amorphous In-Zn mixed oxide with a molar In-to-Zn ratio of 1:2, Zn atom (bonded to 5 O; to 6 O without the defect; 2.36 Å from the defect) at an O vacancy holding one H (charge +1; as H on metal; the missing O was bonded to 4 Zn; nearest metals Zn at 1.8 Å, Zn at 1.8 Å, Zn at 2.0 Å, Zn at 2.4 Å and Zn at 3.1 Å) | r²SCAN (remark: not checked against measurements; a learned potential made the glass; without the cell's charged background, about 0.2 eV higher per unit of positive charge; with the core hole its sign may differ) | initial-state ΔBE(Zn 1s) vs. the Zn mean in the defect-free film 0.20 eV | initial-state zinc 1s core-electron binding energy minus that of the same atom without the defect 0.24 eV
amorphous Ga-Zn mixed oxide with a molar Ga-to-Zn ratio of 1:1, Zn atom (bonded to 4 O; 3.68 Å from the defect) at interstitial H (charge -1; as H on metal; nearest metals Zn at 1.6 Å, Zn at 1.7 Å, Ga at 2.8 Å, Ga at 3.3 Å and Zn at 3.4 Å) | r²SCAN (remark: not checked against measurements; a learned potential made the glass; usually not the lowest form at this charge; includes a lasting rearrangement of the glass; without the cell's charged background, about 0.2 eV higher per unit of positive charge; with the core hole its sign may differ) | initial-state ΔBE(Zn 1s) vs. the Zn mean in the defect-free film 0.10 eV | initial-state zinc 1s core-electron binding energy minus that of the same atom without the defect -0.32 eV
amorphous Ga-Zn mixed oxide with a molar Ga-to-Zn ratio of 1:5, Zn atom (with a share of the trapped electrons; neighbours O at 1.92, 2.06 and 2.15 Å; nearest metal Zn at 2.45 Å; 2.76 Å from the defect) at interstitial H (charge -1; as a hydroxyl; nearest metals Zn at 2.5 Å, Zn at 2.6 Å, Zn at 2.7 Å, Zn at 2.8 Å and Zn at 2.9 Å) | r²SCAN (remark: not checked against measurements; a learned potential made the glass; metals trap two of the electrons, and in HSE06 such forms are almost never as stable as charge +1; includes a lasting rearrangement of the glass; without the cell's charged background, about 0.2 eV higher per unit of positive charge; with the core hole its sign may differ) | initial-state ΔBE(Zn 1s) vs. the Zn mean in the defect-free film 0.95 eV | initial-state zinc 1s core-electron binding energy minus that of the same atom without the defect 0.91 eV
amorphous In-Zn mixed oxide with a molar In-to-Zn ratio of 1:5, Zn atom (bonded to 4 O; 3.69 Å from the defect) at an O vacancy (charge 0; the missing O was bonded to 1 In and 3 Zn; nearest metals Zn at 1.3 Å, Zn at 1.5 Å, Zn at 2.1 Å, In at 2.6 Å and In at 3.4 Å) | r²SCAN (remark: not checked against measurements; a learned potential made the glass; includes a lasting rearrangement of the glass; with the core hole its sign may differ) | initial-state ΔBE(Zn 1s) vs. the Zn mean in the defect-free film 0.33 eV | initial-state zinc 1s core-electron binding energy minus that of the same atom without the defect 0.24 eV